{"formula": "GaAl3N3As", "sg": "P3m1, trigonal", "case": "neutral Va_N (next to 1 Al and 3 Ga), supercell size: 32 atoms", "xc": "HISS", "density of states within about 0.4 eV of the Fermi level [states/eV per atom]": 0.096}
{"formula": "Ru5Rh2Al7", "sg": "P2/m, monoclinic", "case": "Ag_Ru (site 2 of 3), substituted fraction x = 1/10", "xc": "r2SCAN+SOC", "density of states within about 0.4 eV of the Fermi level [states/eV per atom]": 0.463}